Calculated properties

r2SCAN+rVV10 with HSE06 band edges predicts that 1L-MoSe₂ supported on titanium(101̄1) (remark: the sheet didn't stay whole; this method failed a lab check: a barrier's change between two contacts, against spectra) has an electron injection barrier of 0.943 eV and a hole injection barrier of 0.863 eV.

r2SCAN+rVV10 gives chromium aluminum carbide (0001) [P6₃/mmc]/copper(111) [Fm3̄m] an ideal work of separation (W_sep) of 4.17 J/m^2, a shortest film–substrate distance of 2.37 angstrom and a work function of Cr₂AlC minus that of Cu of -0.219 eV.

r2SCAN+rVV10 predicts that the yttrium oxybromide/WSTe vdW heterojunction has an areal binding energy of 13.5 meV Å⁻², a d_interlayer of 3.74 angstrom and an interlayer dipole step of -0.0701 eV.

r2SCAN+rVV10 gives monolayer MoS2 on Sn(101) an energy per unit area to separate the interface into unrelaxed slabs of 0.405 J/m^2, an out-of-plane spacing between the 2D layer and the electrode of 3.13 angstrom, a contact work function of 4.13 eV and a vacuum level with the sheet relative to that without it of 0.455 eV.

r2SCAN+rVV10 gives LiC(011) [Immm]/germanium(100) [Fd3̄m], coincidence cell 2 a shortest film–substrate distance of 1.95 angstrom and a dipole potential step across the interface of -1.98 eV.

HSE06 with r2SCAN's spin-orbit shift gives the aluminum oxychloride/germanium diiodide vdW heterojunction a computed band gap of GeI₂ of 2.66 eV and a computed band gap of AlOCl of 7.51 eV.

r2SCAN+rVV10 gives polar orthorhombic hafnia-type hafnium oxide (110) with a gallium(010) overlayer (remark: this method failed a lab check: a work of adhesion's change between two substrates) a separation work of 1.09 J/m^2 and a metal–substrate work of adhesion Wa (not exceeding 2σ_metal) of 1.09 J/m^2.

HSE06 + spin-orbit coupling gives Si0.875Ge0.125/Si on Si0.75Ge0.25(001) a conduction band lineup (Si measured from Si₀.₈₇₅Ge₀.₁₂₅) of -0.0990 eV, a valence band lineup (Si₀.₈₇₅Ge₀.₁₂₅ measured from Si) of 0.0632 eV, a computed band gap of Si₀.₈₇₅Ge₀.₁₂₅ of 0.997 eV and a computed band gap of Si of 0.961 eV.

r2SCAN+rVV10 gives nickel subsulfide (213̄1) [R32]/RuAl₂(001) [Fddd] (remark: this method failed a lab check: work of separation) an ideal work of separation (W_sep) of 1.80 J/m^2.

r2SCAN+rVV10 with HSE06 band edges gives an aluminum fluoride (011̄2) [R3̄c]/titanium dioxide (100) [P4₂/mnm] junction a valence band lineup (AlF₃ measured from TiO₂) of -2.74 eV and a conduction band lineup (AlF₃ measured from TiO₂) of 4.63 eV.

r2SCAN+rVV10 predicts that Cu₆Sn₅(110) [C2/c]/Ru₄Si₃(001) [Pnma] has an ideal work of separation (W_sep) of 3.07 J/m^2, a shortest film–substrate distance of 2.40 angstrom and a work function of Cu₆Sn₅ minus that of Ru₄Si₃ of -0.235 eV.

r2SCAN+rVV10 gives strontium(0001) [P6₃/mmc]/potassium fluoride (100) [Fm3̄m] (remark: this method failed a lab check: work of separation) an ideal work of separation (W_sep) of 0.238 J/m^2.

HSE06 + spin-orbit coupling gives the GaAsSb (Sb fraction 0.375)/InAlAs (In fraction 0.5625) interface on a (001) InP substrate a conduction band lineup (In₀.₅₆₂₅Al₀.₄₃₇₅As measured from GaAs₀.₆₂₅Sb₀.₃₇₅) of 0.0556 eV, a valence band lineup (GaAs₀.₆₂₅Sb₀.₃₇₅ measured from In₀.₅₆₂₅Al₀.₄₃₇₅As) of 0.601 eV, a computed band gap of GaAs₀.₆₂₅Sb₀.₃₇₅ of 0.637 eV and a computed band gap of In₀.₅₆₂₅Al₀.₄₃₇₅As of 1.29 eV.

r2SCAN meta-GGA gives TiMoAl₆ in P4/mmm a computed band-gap energy of 0.0 eV.

r2SCAN+rVV10 with HSE06 band edges gives P4/nmm ZrSiS(001) on R-3m Ge4As2Te7(0001) (remark: this method failed a lab check: a barrier's change between two metals on one substrate) a hole injection barrier of -0.0765 eV.

r2SCAN+rVV10 predicts that I4mm BaSrTi2O6(100) [perovskite (110)] on Fd-3m La2Zr2O7(110) has an ideal work of separation (W_sep) of 0.742 J/m^2, a shortest film–substrate distance of 2.08 angstrom and a dipole potential step across the interface of 0.683 eV.